DFT results

When the gas-phase reaction ScCp3 + HF → ScCp2F + CpH is calculated with transition-state theory on CCSD(T)//PBE0-D3(BJ) (remark: not checked against measurements; the reactants first form a complex; the barrier from the reactants' complex may be much higher), the log10 of the rate per molecule in s⁻¹ under 100 Pa of the co-reactant (400 °C) is 6.5.
When the gas-phase reaction AlMe2(OiPr) + HF → AlMeF(OiPr) + CH4 is calculated with transition-state theory on r²SCAN-D4//PBE0-D3(BJ) (remark: not checked against measurements; the reactants first form a complex; the barrier from the reactants' complex may be much higher), the log10 of the rate per molecule in s⁻¹ under 100 Pa of the co-reactant (200 °C) is 6.0, the log10 of the rate per molecule in s⁻¹ under 100 Pa of the co-reactant (300 °C) is 5.4 and the log10 of the rate per molecule in s⁻¹ under 100 Pa of the co-reactant (400 °C) is 5.0.